Compound  Theory  Remark  Hopping rate per path for step descent at 25 °C [s⁻¹]  Hopping rate per path for step descent at 100 °C [s⁻¹]  Hopping rate per path for step descent at 250 °C [s⁻¹]  Hopping rate per path for step descent at 400 °C [s⁻¹]
isolated Ta adatom at the A step of stepped Re(0001) (square microfacet)  transition-state theory on r2SCAN+rVV10  this method missed its lab check on barriers  4.2e-07  0.0024  47  11000
isolated Sb adatom at the B-type step (triangular microfacet) on Ru(0001)  transition-state theory on RPBE with PBEsol's prefactor  the same calculation in r2SCAN+rVV10 missed its lab check on barriers  81  9500  2.2e+06  4.4e+07
a single Ag adatom at a B step (with a triangular microfacet) of Zn(0001)  transition-state theory on RPBE with r2SCAN+rVV10's prefactor  the same calculation in r2SCAN+rVV10 missed its lab check on barriers; only a scale, as the barrier is under 3 kT  5e+11  6.3e+11  8.2e+11  9.4e+11
isolated In adatom at the A step of stepped Ni(111) (square microfacet)  transition-state theory on RPBE  the same calculation in r2SCAN+rVV10 missed its lab check on barriers  2.1e+08  1.1e+09  6.5e+09  1.8e+10
single Hf adatom at a close-packed step on vicinal Cu(100)  transition-state theory on r2SCAN+rVV10  this method missed its lab check on barriers; the adatom is metastable, as it's lower once it enters or rearranges the surface  2.1e-11  9e-07  0.18  150
single Al adatom at an Sb-substituted A-type step of Al(111), with every second edge atom replaced by Sb  transition-state theory on PBEsol with r2SCAN+rVV10's prefactor  the same calculation in r2SCAN+rVV10 missed its lab check on barriers; the adatom is metastable, as it's lower once it enters or rearranges the surface; the added element's arrangement is assumed  23000  990000  7.2e+07  7.8e+08